At the r2SCAN+rVV10 level, the etch step (*Ge)2(*GeH)Ge(NH2) + H2O(g) → (*Ge)2Ge(NH2)(OH) + *GeH2 (H2O breaking the Ge-Ge dimer bond) on Ge(100)-(2×1), with one H on each dimer atom (1.28 nm² cell) (remark: its k-points omit Γ, so the gap may be too wide) shows a highest occupied orbital energy of the initial slab on the absolute vacuum scale of -4.74 eV and a position of the slab's lowest empty level prior to reaction, with the vacuum level set to zero of -3.35 eV.
At the binary-encounter-Bethe (BEB) theory on Hartree-Fock orbitals with an ωB97M-V threshold level, gaseous Ti(OMe)3(OSiMe3) (name: trimethoxo(trimethylsiloxo)titanium) (remark: not checked against measurements) shows a k$_{iz}$ (Maxwellian, T$_{e}$ = 2 eV) of 4.6e-16 m³/s, a k$_{iz}$ (Maxwellian, T$_{e}$ = 3 eV) of 4.1e-15 m³/s, a k$_{iz}$ (Maxwellian, T$_{e}$ = 5 eV) of 3e-14 m³/s and a k$_{iz}$ (Maxwellian, T$_{e}$ = 10 eV) of 1.7e-13 m³/s.
At the PBEsol on HSE06 geometries level, Ca on Al's site in alpha-Al2O3 in R-3c (charge 0, spin 1/2, about C1 symmetry, nucleus: Al with 6 O at 1.84 to 2.00 Å, 1.87 Å from the atom with the most spin) (remark: the isotropic part lacks core polarization) shows an a$_{iso}$(²⁷Al) of -9.74 MHz and a b(²⁷Al) = (A$_{∥}$ − A$_{iso}$)/2 of 0.78 MHz.
According to optB86b-vdW on r2SCAN geometries, Ti migration by the vacancy mechanism in NbN in P-6m2 (on Nb's site, paired with a vacancy of Nb) (remark: the same calculation in r2SCAN missed its lab check) has an extrinsic diffusion activation energy (fixed vacancy concentration) of 2.81 eV.